Simulation summary

GGA-PBEsol predicts that the ordered In₀.₅Al₀.₅N(1 0 0) surface in Pna2₁ (8.6 Å film) has a mean nearest-neighbour distance of 1.894 angstrom, a slab thickness d between the centres of the outermost atoms of 6.823 angstrom and a separation of the closest pair of atoms of 1.766 angstrom. GGA-PBE predicts that CuIn5O8 in F-43m has a D(E) averaged from about 0.4 eV below to about 0.4 eV above EF of 0.220 states/eV per atom.